## CuFe2Si (Fm-3m)
MACE-MPA-0 (machine-learned potential) results
lowest optical phonon frequency at Γ (imaginary shown as negative): 162.6 cm⁻¹

## Au2Pb5 (R-3m)
DFT-PBEsol results
lowest optical phonon frequency at Γ (imaginary shown as negative): 29.04 cm⁻¹

## In2CoNiSn2 (R3m)
MACE-MPA-0 (machine-learned potential) results
lowest optical phonon frequency at Γ (imaginary shown as negative): 73.07 cm⁻¹

## TiMoN2 (R-3m)
MACE-MPA-0 (machine-learned potential) results
lowest optical phonon frequency at Γ (imaginary shown as negative): -118.7 cm⁻¹

## Ti2MnF9 (P-3m1)
CHGNet 0.3.0 (machine-learned potential) results
lowest optical phonon frequency at Γ (imaginary shown as negative): 50.82 cm⁻¹

## MnFe6 (C2/m)
DFT-r2SCAN results
remark: not the ground state; doubtful: it relaxed to a cell whose proportions differ from the given one's by over 8%
lowest optical phonon frequency at Γ (imaginary shown as negative): -40.03 cm⁻¹

## YRh2GaSi (P4/nmm)
MACE-MPA-0 (machine-learned potential) results
lowest optical phonon frequency at Γ (imaginary shown as negative): 58.93 cm⁻¹

## Lu5IrIn4 (P4/mmm)
PET-OMat-S (machine-learned potential) results
lowest optical phonon frequency at Γ (imaginary shown as negative): 32.74 cm⁻¹

## HfSc2Zn3 (P4/mmm)
HSEsol results
lowest optical phonon frequency at Γ (imaginary shown as negative): 91.02 cm⁻¹

## SrMgTi2N4 (P4mm)
DFT-PBEsol results
lowest optical phonon frequency at Γ (imaginary shown as negative): -195.3 cm⁻¹

## ZnSnO3 (R32)
SevenNet-l3i5 (machine-learned potential) results
lowest optical phonon frequency at Γ (imaginary shown as negative): 80.60 cm⁻¹

## In2Ga2SnO8 (C2/m)
MACE-MPA-0 (machine-learned potential) results
remark: doubtful: it relaxed to a cell whose proportions differ from the given one's by over 8%
lowest optical phonon frequency at Γ (imaginary shown as negative): 59.85 cm⁻¹

## KUF6 (R-3)
SevenNet-0 (machine-learned potential) results
lowest optical phonon frequency at Γ (imaginary shown as negative): 49.83 cm⁻¹

## Nb3Mo3Ni2 (P4mm)
MACE-MPA-0 (machine-learned potential) results
lowest optical phonon frequency at Γ (imaginary shown as negative): 88.94 cm⁻¹

## Ru3Cu4 (R3m)
PET-OMat-S (machine-learned potential) results
lowest optical phonon frequency at Γ (imaginary shown as negative): 49.37 cm⁻¹

## NiCu4 (P42/m)
EAM (force field) results
lowest optical phonon frequency at Γ (imaginary shown as negative): 122.7 cm⁻¹

## TiPt3Cu2 (Cmmm)
PET-OMAD-S (machine-learned potential) results
lowest optical phonon frequency at Γ (imaginary shown as negative): 93.75 cm⁻¹

## Au4CuBi4 (I-42m)
MACE-MPA-0 (machine-learned potential) results
lowest optical phonon frequency at Γ (imaginary shown as negative): 23.14 cm⁻¹

## Ru4GaGe3 (R3)
SevenNet-l3i5 (machine-learned potential) results
lowest optical phonon frequency at Γ (imaginary shown as negative): 85.62 cm⁻¹

## CsIrS2 (R3m)
DFT-PBEsol results
lowest optical phonon frequency at Γ (imaginary shown as negative): 67.58 cm⁻¹

## SrSi4O9 (P-6c2)
SevenNet-l3i5 (machine-learned potential) results
lowest optical phonon frequency at Γ (imaginary shown as negative): 71.78 cm⁻¹

## Lu2AlNbO7 (Cm)
MACE-MPA-0 (machine-learned potential) results
lowest optical phonon frequency at Γ (imaginary shown as negative): 87.48 cm⁻¹

## C6H16Al2Cl4N2 (P-1)
r2SCAN+D3(BJ) results
lowest optical phonon frequency at Γ (imaginary shown as negative): 45.70 cm⁻¹

## Sc2CoAl (P4/mmm)
DFT-PBEsol results
lowest optical phonon frequency at Γ (imaginary shown as negative): 152.9 cm⁻¹